Computed values

[r²SCAN] Hf5H4S2 in I4/mmm, tetragonal: crystallographic density Dx = 10.86 g/cc, ΔE vs. competing phases = 68 meV per atom, atomisation energy per atom = 5.14 eV atom⁻¹, density of states at the Fermi level = 0.24 per eV per atom
[r2SCAN+rVV10] RbGe4Nb16Te16 in P4/m, tetragonal: crystallographic density Dx = 6.11 g/cc, ΔE vs. competing phases = -6 meV per atom, atomisation energy per atom = 5.09 eV atom⁻¹, density of states at the Fermi level = 0.11 per eV per atom
[r²SCAN] Pt3Ce in Pm-3m, cubic: crystallographic density Dx = 16.90 g/cc, ΔE vs. competing phases = -34 meV per atom, atomisation energy per atom = 6.26 eV atom⁻¹, density of states at the Fermi level = 0.51 per eV per atom
[r²SCAN] Sm2ScAu3Sb4 in I-42d: crystallographic density Dx = 9.77 g/cc, ΔE vs. competing phases = 31 meV per atom
[r²SCAN] GaZn4Ir8Si3 in P1, triclinic: crystallographic density Dx = 15.26 g/cc, ΔE vs. competing phases = 31 meV per atom, atomisation energy per atom = 5.46 eV atom⁻¹, density of states at the Fermi level = 0.16 per eV per atom
[r²SCAN] Hf8YCaC3N7 in P2/m, monoclinic: crystallographic density Dx = 11.37 g/cc, ΔE vs. competing phases = 6 meV per atom, atomisation energy per atom = 7.41 eV atom⁻¹, density of states at the Fermi level = 0.18 per eV per atom
[r²SCAN] MgTa2O6 (magnesium tantalate) in P-31m, trigonal: crystallographic density Dx = 7.65 g/cc, ΔE vs. competing phases = 91 meV per atom, atomisation energy per atom = 6.87 eV atom⁻¹
[r2SCAN+rVV10] ThTe2 in Pnma: crystallographic density Dx = 8.56 g/cc, ΔE vs. competing phases = -44 meV per atom, atomisation energy per atom = 5.21 eV atom⁻¹